| Compound | Space group | System | Theory | Remark | Result |
|---|---|---|---|---|---|
| Lu$_2$Ti$_4$O$_{11}$ | C2/c | H in an interstitial position (H$_{i}$) | r²SCAN with HSE06 band edges | further charges may be stable | zero phonon line (hole capture at charge 0) 3.93 eV; relaxation energy (hole capture at charge 0) 0.89 eV; mean phonon energy (hole capture at charge 0) 76 meV; lower bound on the Huang Rhys factor (hole capture at charge 0) 11.7; classical barrier to nonradiative capture (hole capture at charge 0) 2.62 eV; emission peak if radiative (hole capture at charge 0) 3.05 eV |
| SrAg2MnV2O8 | C2/c | (10-2) surface, ending in O over O, O and V, from the bulk band edges | r²SCAN+U | - | ionization energy 5.9 eV |
| BaDy2NiO5 | Immm | (010) surface, ending in 2 O over BaDy2NiO, from the bulk band edges | r²SCAN+U | 4f levels left out | ionization energy 5.5 eV |
| CuP$_{10}$ | P$\bar{1}$ | O-for-P substitution (OP), 2i site at (0.25, 0.91, 0.55), under the growth conditions most favorable for the defect | r²SCAN+rVV10 with HSE06 band edges | - | formation energy with Fermi level at valence band top (charge +1) 1.13 eV; formation energy with Fermi level at valence band top (charge 0) 2.17 eV; formation energy with Fermi level at valence band top (charge -1) 3.34 eV |
| CuAu-ordered InGaP$_2$ | P$\bar{4}$m2 | O-for-P substitution (OP) | DFT-HSE06 | further charges may be stable | transition level above valence band (+1/-1) 1.08 eV; transition level below conduction band (+1/-1) 0.69 eV |
| W0.872Te0.128S2 | R3m | random alloy | r²SCAN+rVV10 | The semilocal gap was 0.10 eV narrower at other k-points than at the end members' valleys, so the gap is too wide by about that | mean nearest neighbour distances (W–S) 2.42 Å; mean nearest neighbour distances (Te–S) 2.67 Å |
| 2H-WSe$_2$ | - | Na-for-W substitution (NaW) | DD-RSH-CAM | - | zero phonon line (hole capture at charge -2) 0.97 eV; relaxation energy (hole capture at charge -2) 0.06 eV; emission peak if radiative (hole capture at charge -2) 0.91 eV; emission width at 300 K (hole capture at charge -2) 0.13 eV |
| RhTaO$_4$ (1 0 1) | I4$_1$md | a half-occupied layer of Rh termination above O, from the bulk band edges | DFT-HSE06 | - | electron affinity 3.9 eV |
| Ti$_8$CN$_7$ | Fm$\bar{3}$m | neutral C vacancy (VC), C-rich chemical potentials | DFT-r2SCAN | - | formation energy 1.3 eV |
| MgBe$_2$Te$_3$ | Cc | Al-for-Mg substitution (AlMg), in the growth regime where the defect forms most readily | r²SCAN+rVV10 with HSE06 band edges | - | formation energy with Fermi level at valence band top (charge +1) -1.18 eV; formation energy with Fermi level at valence band top (charge -1) 3.68 eV |
| LiSn$_2$BrCl$_4$ | C2/m | - | r²SCAN+rVV10 | - | nearest neighbours (Li–Cl) 2.54 Å; nearest neighbours (Sn–Cl) 2.76 Å; nearest neighbours (Sn–Br) 3.09 Å |
| 4H-SiC | - | C self-interstitial (C$_{i}$) | r²SCAN with HSE06 band edges | - | zero phonon line (hole capture at charge 0) 1.60 eV; relaxation energy (hole capture at charge 0) 0.47 eV; mean phonon energy (hole capture at charge 0) 110 meV; lower bound on the Huang Rhys factor (hole capture at charge 0) 4.3; classical barrier to nonradiative capture (hole capture at charge 0) 0.67 eV; emission peak if radiative (hole capture at charge 0) 1.12 eV |
| ZrSiO4 | I41/amd | N on O's site next to Y on Zr's site | DFT-HSE06 | - | transition level above valence band (0/-1) 1.98 eV; transition level below conduction band (0/-1) 4.47 eV; transition level above valence band (-1/-2) 2.96 eV; transition level below conduction band (-1/-2) 3.49 eV |
| Cd$_4$OS$_3$ | Pmn2$_1$ | O vacancy (VO) | DFT-HSE06 | further charges may be stable | transition level above valence band (+2/0) 1.04 eV; transition level below conduction band (+2/0) 0.73 eV |
| ZnPdF6 | R-3 | F vacancy, in the growth that favours it most | r²SCAN with HSE06 band edges | - | formation energy with Fermi level in mid gap 1.21 eV |
| hexagonal SrAl$_2$O$_4$ | P6$_3$ | Pm-for-Sr substitution (PmSr), 2b site at fractional coordinates 1/3, 2/3, 0.48, optimal growth conditions for forming this defect | r²SCAN with HSE06 band edges | further charges may be stable | formation energy with Fermi level at valence band top (charge +1) -3.82 eV; formation energy with Fermi level at valence band top (charge 0) 1.45 eV; formation energy with Fermi level at valence band top (charge -1) 8.16 eV |